Computed values

Calculations on an isolated pair of neutral Lu and Au atoms (lowest electronic state found, spin-unrestricted) with scalar-relativistic r²SCAN yield a number of excess majority-spin electrons at a distance of 1.1 Å of 2, a number of excess majority-spin electrons at a distance of 1.2 Å of 2, a number of excess majority-spin electrons at a distance of 1.3 Å of 2, a number of excess majority-spin electrons at a distance of 1.4 Å of 2, a number of excess majority-spin electrons at a distance of 1.5 Å of 2 and a number of excess majority-spin electrons at a distance of 1.6 Å of 0.00.

Calculations on the reaction acac* + HI* → Hacac* + I* on Mo(110) (Hacac: acetylacetone (enol), acac: acetylacetonate) with rev-vdW-DF2 yield an iodine-hydrogen distance in the activated complex (bond being broken) of 1.74 Å, a dTS(O-H), forming bond of 1.82 Å, a TS imaginary mode frequency with a frozen slab (absolute value) of 167 1/cm, a total net Bader charge of the adsorbed species in the TS geometry of -1.71 e and a ΔZPE‡ (forward) of -0.01 eV.

With HISS + one-dimensional multiphonon theory with HSE06 coupling, we obtain for a vacancy of Zr in monoclinic ZrO2 (P21/c) (net spin 1 μB at charge -1 and 0 μB at charge -2, in a metastable form at charge -1) (remark: one charge is never the lowest (negative U); depends on where the coupling is taken; such values missed their lab check badly, and real capture can be far faster) a direct NMP electron capture cross section, 300 K, charge state -1 of 2.2e-23 cm².

Calculations on the etch step *WI3 + *I → WI4(g) (the W is an adatom, and takes I from the terrace) on (110) surface of tungsten carrying 3.5 I per nm² on the terrace (in-plane supercell area: 1.13 nm2) with rev-vdW-DF2//r²SCAN+rVV10 (remark: not checked against measurements; other bonds change too; the open-shell product is less sure) yield a ΔE_rxn (to separated products) of 6.66 eV and an energy change on desorption of the gaseous product of 6.40 eV.

Calculations on the reaction ScCl2(SH)(g) + e⁻ → ScCl2(g) + SH⁻(g) with B2GP-PLYP-D3(BJ)//ωB97X-D3(BJ) (remark: not checked against measurements) yield a thermochemical onset at 0 K of 1.92 eV.

Calculations on amorphous indium gallium oxide (In:Ga = 3:1 in atomic ratio) with interstitial hydrogen (S3 (180-atom structural model)) with HSE06 + transition-state theory with r²SCAN prefactors (remark: a learned potential made the glass; the activation energy is too high, to judge by measurements) yield an activation energy of diffusion for the defect in the +1 charge state, 100–400 °C of 1.18 eV and a common logarithm of the pre-exponential diffusion constant D₀ in cm² s⁻¹, charge state +1, 100 to 400 °C of -1.3.

Calculations on an O atom (bonded to 2 Si at 1.63 to 1.66 Å with an angle of 140°; 3.9 Å from the defect's centre; 0.8 Å into the amorphous SiO2 from the interface) at a Si dangling bond (backed by three Si, a centre of the Pb family) (charge 0; spin moment 1 μB; 0.9 Å into the Si from the interface) in a stack of Si(111)–SiO2 interface with PBEsol ΔSCF on HSE06 geometries (remark: atoms' shifts narrowly missed their lab check; one small model of the interface) yield an O 1s binding energy shift due to initial-state effects, relative to the line averaged over the interior of the amorphous SiO2 before the defect is introduced of 0.11 eV and an O 1s CLS, screening part (ref. mean line inside defect-free a-SiO2) of -1.18 eV.

Calculations on the reaction O-H* + HfCl4 → O-HfCl3* + HCl at a full inhibitor layer of acetic acid (bound by AcOH + OH* → C2H3O2* + H2O; 5.7 per nm²), less one molecule per cell, on wurtzite CoO(0001) with 5.7 bridging OH per nm² (a model of cobalt's native oxide) (1.40 nm² cell) with optB88-vdW//r²SCAN+rVV10 (remark: not checked against measurements; this method nearly closes the oxide's gap) yield an overall reaction energy, separated reactants to separated products of -0.53 eV.